When UIrSn (P-62m) is calculated with r2SCAN (remark: the magnetic order is undecided), the net magnetization is 0.00 μ_B/atom.